[HSE06 with spin-orbit coupling] CdO (Fm-3m): excess of the least direct gap over the band gap by HSE06 with spin-orbit coupling = 1.36 eV, narrowing of HSE06's band gap by spin-orbit coupling = 0.02 eV